* IrSi (#62), vacancy on the Ir sublattice: DFT (PBEsol) (remark: the same calculation in r2SCAN missed its lab check on diffusion in compounds; the perfect crystal would probably distort at 0 K; a lower path may exist; the crystal distorts easily, so it may depend on the cell; may not be converged with the cell's size) Ea for diffusion ∥ a, including the formation energy, stoichiometric material at 300 °C 4.61 eV, Qb (formation plus migration), stoichiometric composition at 300 °C 4.81 eV, Ea of diffusion along [001], formation energy included, stoichiometric material at 300 °C 4.81 eV
* NiSi2 (#225), vacancy on the Ni sublattice: DFT (r2SCAN) (remark: this method missed its lab check on diffusion in compounds; which defect holds an off-stoichiometry is unsure) sum of defect formation energy and migration barrier, stoichiometric crystal at 300 °C 2.86 eV